Computed values

| formula | system | method | remark | result |
|---|---|---|---|---|
| [MnCl$_3$(H$_2$O)$_3$](aq) | quintet complex with an octahedral structure | B3LYP-D4/C-PCM with no outer waters | - | O-H bond length of the most positive H 0.973 Å; zero-point energy 200.6 kJ/mol; coordination number of Mn 6 |
| reaction Ti(Cp)* + H* → Ti* + CpH* on Si-terminated C54-TiSi2(111) | - | harmonic transition-state theory on RPBE//rev-vdW-DF2 | only an estimate, as no saddle converged | log10 of the forward rate constant in s⁻¹ (200 °C, per site at unit coverages) -11.4; log10 of the forward rate constant in s⁻¹ (300 °C, per site at unit coverages) -7.2; log10 of the forward rate constant in s⁻¹ (400 °C, per site at unit coverages) -4.3; log10 of the backward rate constant in s⁻¹ (300 °C, per site at unit coverages) 13.1 |